Simulation summary

[r²SCAN+rVV10] ZnEt2 adsorbed on fluorinated α-Al2O3(0001), with 5.1 terminal F and 5.1 bridging F per nm², coverage 0.73 × 10¹⁴ cm⁻², molecular state (remark: at best metastable, as a reacted form is lower in r2SCAN+rVV10; a bond of the surface opens): E_def,surf = 2.02 eV, adsorbate strain energy (distortion/interaction analysis) = 1.74 eV, interaction energy of the deformed adsorbate and surface = -4.58 eV, nonlocal dispersion component of E_ads = -0.45 eV
[r²SCAN+rVV10] SiMeCl3 adsorbed on Si(111), with one H on each top Si atom, coverage 0.87 × 10¹⁴ cm⁻², molecular state: E_def,surf = 0.00 eV, adsorbate strain energy (distortion/interaction analysis) = 0.00 eV, interaction energy of the deformed adsorbate and surface = -0.27 eV, nonlocal dispersion component of E_ads = -0.22 eV